When a surface Al atom (bonded to F and 3 O, and to N of the adsorbate; 1.6 Å below the adsorbate-free surface's top heavy atom) beside intact adsorbed SiH(NMe2)3 on non-crystalline Al2O3 carrying 7.2 fluorine atoms per nm² of surface (coverage 0.90 per nm²) is calculated with r²SCAN ΔSCF on r²SCAN+rVV10 geometries (remark: its lab check passed, but had no case like this; one small patch, and a learned potential made the glass; the surface is metastable, as it has a lower form; its calibration, in a metal, may not carry over), the Al 2p3/2 binding energy (referenced to the vacuum level of the adsorbate-free surface, calibrated to one measured line) is 81.56 eV.